First-principles data

We ran r2SCAN+rVV10 on Rb3Na2LiI6 (C2/m) and found that its calculated band gap is 4.30 eV. We ran hybrid DFT (HSE06) on 6R-PbI2 (R-3m) and found that its calculated band gap is 2.95 eV. In experiments on PbI2 (hexagonal, P-3m1), the band gap is 2.32 eV (298 K). We ran hybrid DFT (HSE06) on cubic Rb4AcNp3O12 (Im-3m) and found that its calculated band gap is 2.92 eV. We ran hybrid DFT (HSE06) on triclinic CuSF (P-1) and found that its calculated band gap is 0.73 eV. We ran DFT (r2SCAN) on rhombohedral YRhSi2 (R-3m) and found that its calculated band gap is 0.00 eV. When orthorhombic Sb2Se (Cmm2) is calculated with hybrid DFT (HSE06), the calculated band gap is 0.00 eV. When triclinic C12H10N2O3 (P-1) is calculated with hybrid DFT (HSE06), the calculated band gap is 2.92 eV. When rhombohedral PbMgS2 (R-3m) is calculated with hybrid DFT (HSE06), the calculated band gap is 1.37 eV. When trigonal InRhTeO6 (P-31c) is calculated with hybrid DFT (HSE06), the calculated band gap is 2.34 eV. When La3Re2O10 (C2/m) is calculated with hybrid DFT (HSE06), the calculated band gap is 1.26 eV. When triclinic SrCo2(AsO4)2 (P-1) is calculated with hybrid DFT (HSE06), the calculated band gap is 4.06 eV. When C12H24Ca2CoN6O24 (P-1) is calculated with hybrid DFT (HSE06), the calculated band gap is 3.60 eV.